DFT results

Calculations on the reaction SiH3SiH2* → SiH3* + SiH2* on W(110) with harmonic transition-state theory on rev-vdW-DF2 (remark: this method missed its lab check on barriers; the path may rise further; the barrier may be far too high, as the path may not begin at the reactant's lowest pose; only an estimate, as no saddle converged; further bonds break past the saddle) yield a log10 of the site-normalized backward rate constant in s⁻¹ at unit coverages, 300 °C of -6.6. With harmonic transition-state theory on r2SCAN+rVV10//rev-vdW-DF2, we obtain for the reaction RuCp2* → Ru(Cp)* + (Cp)* on Ru(10-15) precovered with 1.8 (Cp) per nm² (supercell area of 1.69 nm²) (remark: the same calculation in rev-vdW-DF2 missed its lab check on clean surfaces' barriers; the barrier may be too high, as the path starts above the reactants' lowest state; may be too fast, as any rise to the separated fragments isn't counted) a log10(k1/s⁻¹), forward step, T = 200 °C of 6.1, a log10(k1/s⁻¹), forward step, T = 300 °C of 7.3, a log10(k1/s⁻¹), forward step, T = 400 °C of 8.1 and a log10 of the unblocked reaction probability per gas-surface encounter at 300 °C (no blocking by the layer) of 0.0. Calculations on the reaction NH2(surface) + 1/2 F2(g) → F(surface) + 1/2 N2(g) + H2(g) on GaN(0001) having three Ga–NH2 and one Ga–NH3 per four top-layer Ga atoms, with 8.6 Ga–NH2 per nm² then converted to Ga–F (1.05 nm² supercell) with RPBE//r2SCAN+rVV10 (remark: not checked against measurements; the polar slab has an unscreened field) yield a mean energy of reaction for building up this coverage from zero of -2.95 eV. Calculations on the reaction Ru(tmm)(CO)3 → Ru(tmm)(CO)2* + CO (Ru(tmm)(CO)3 = tricarbonyl(trimethylenemethane)ruthenium) at a full inhibitor layer of acetylacetone (enol) (bound by Hacac + NH2* → C5H7O2* + NH3; 3.4 per nm²), less one molecule per cell, on NH2/NH-terminated amorphous Si3N4 (4.3 NH2/nm², 4.3 NH/nm²) (surface cell area 1.16 nm²) with r2SCAN+rVV10 (remark: not checked against measurements; its edge-sharing tetrahedra may be unusually reactive; one patch of a glass that a learned potential made; the slab has a lower form) yield a reaction energy with the products still adsorbed, referenced to the separated reactants of 1.22 eV and a net reaction energy with reactants and products at infinite separation of 1.42 eV. Calculations on BH3 adsorbed on Si(100)-(2×1), with one OH and one H on each dimer, and every OH on the same side of the row (coverage 0.85 per nm², intact) with r2SCAN+rVV10 yield a d_min(B_ads-O_surf) of 1.62 Å and a largest B-H bond length change upon adsorption of 0.029 Å. Calculations on an oxygen–zinc divacancy in B4 zinc oxide (net charge +2, S = 1 spin state, roughly Cs-symmetric) with PBEsol on HSE06 geometries yield a total oxygen spin population of 1.71 electrons and a total zinc spin population of 0.29 electrons. With PBEsol on HSE06 geometries, we obtain for a P-for-O substitution in IGZO (space group P2/m) (Ga and Zn ordered in rows, charge +2, spin 1/2, on the O site with 2 Ga and 2 Zn at a mean 2.03 Å, about C1 symmetry, nucleus: Zn with 3 O at 1.83 to 1.99 Å and 1 P at 2.30 Å, 2.3 Å from the atom with the most spin) (remark: this charge is never the stable one) a ⁶⁷Zn quadrupolar coupling constant CQ of -42.3 MHz and a ∫(ρ↑ − ρ↓) dV over the atom's Voronoi cell of 0.114 electrons. Calculations on a bilayer of α-In2Se3-type Ga2S3 (fourfold side down) in AbBcA BaAcB stacking (bottom-up stacking notation, uppercase anions) with r2SCAN+rVV10 (remark: not checked against measurements) yield a theoretical band gap of 0.64 eV.